Calculated properties

* hexagonal tantalum mononitride in P-6m2, Cu in solid solution, rich limits from the elemental reference phases or the onset of spontaneous vacancy formation, neglecting secondary compound phases: RPBE on r2SCAN geometries (remark: the same calculation in r2SCAN missed its lab check; may not be converged with the cell's size; this route is in doubt) equilibrium activation energy of diffusion by N vacancies, from its most stable site (Ta-rich) 6.77 eV, equilibrium activation energy of diffusion by N vacancies, from its most stable site (N-rich) 12.44 eV